Calculated properties

crystal & symmetry & case & functional & remark & surface energy [J/m2] \\
\hline
Ni$_{2}$AuSn$_{4}$ (11$\bar{2}$0) & R$\bar{3}$m & film thickness 4.2 Å & SevenNet-0 (machine-learned potential) & - & 0.55 \\
Co2PtNi3Al6 & P2/m & (100) surface, 18.3 Å film & r²SCAN & - & 1.97 \\
CaGa3Al & I4mm & (100) surface, 6.5 Å film & PBEsol & - & 0.81 \\
Sc$_{4}$NiCu$_{3}$ (110) & P4/mmm & film thickness 11.2 Å & HSE06 & doubtful: it includes the strain energy of another functional's geometry & 1.34 \\
In$_{2}$S$_{2}$Se (001) & C2/c & film thickness 11.9 Å & PBEsol & - & 0.13 \\
MnFe3Co & Cmmm & (010) surface, 9.9 Å film & MEAM (force field) & - & 2.33 \\
La$_{2}$O$_{3}$ (lanthanum oxide) & R$\bar{3}$c & (0001)-oriented surface, film thickness 7.7 Å & r²SCAN+D4 & - & 1.17 \\
LaIr$_{2}$SnSb (100) & P4/nmm & film thickness 6.6 Å & MACE-MPA-0 (machine-learned potential) & doubtful: the cell's symmetry or starting geometry may have kept it from a lower structure & 0.95 \\
MgNi4Ga3 & R-3m & (10-10) surface, 5.9 Å film & SevenNet-l3i5 (machine-learned potential) & - & 1.22 \\
CaAuBi$_{2}$ (100) & I4/mmm & film thickness 11.7 Å & PET-OMAD-S (machine-learned potential) & - & 0.56 \\
hexagonal uranium sesquinitride (10$\bar{1}$1) & - & film thickness 8.3 Å & PBEsol & - & 1.85 \\
Y$_{3}$AgZn$_{2}$ (101) & P4/mmm & film thickness 10.1 Å & r²SCAN & - & 1.39 \\
Ir$_{2}$Al$_{8}$Ge (010) & C2/m & film thickness 21.4 Å & r²SCAN & - & 1.32 \\
MoPt & Pmma & (110) surface, 7.0 Å film & rMS-RPBEl & doubtful: it includes the strain energy of another functional's geometry & 2.95 \\
epsilon-dititanium nitride (110) & - & film thickness 13.9 Å & PBEsol & - & 2.70 \\
ZrNiBi & F-43m & (110) surface, 11.0 Å film & PBEsol & - & 1.00 \\
CuGe$_{2}$As$_{3}$ (010) & Imm2 & film thickness 11.8 Å & HISS+SOC & doubtful: it includes the strain energy of another functional's geometry & 0.85 \\
BaIrGa$_{2}$ (10$\bar{1}$0) & P6$_{3}$/mmc & film thickness 7.4 Å & r²SCAN & - & 0.98 \\
InGaAs$_{2}$ (110) & Amm2 & film thickness 8.7 Å & PET-MAD-S 1.6 (machine-learned potential) & - & 0.39 \\
BeZnS$_{2}$ (100) & Pna2$_{1}$ & film thickness 12.4 Å & PET-OMAD-S (machine-learned potential) & - & 0.55 \\
TiTa$_{2}$Ge$_{3}$Si$_{3}$ (001) & C2 & film thickness 6.7 Å & LDA & doubtful: it includes the strain energy of another functional's geometry & 2.46 \\
Cs2TlCl5 & I4mm & (100) surface, 15.4 Å film & PET-OMAD-S+D3(BJ) (machine-learned potential) & - & 0.21 \\
Fe$_{4}$Pt$_{2}$Pd$_{3}$ (100) & C2/m & film thickness 12.0 Å & HSE06 & doubtful: it includes the strain energy of another functional's geometry & 1.82 \\
hexagonal LaBr3 & P63/m & (0001) surface, 6.7 Å film & PBEsol & - & 0.37 \\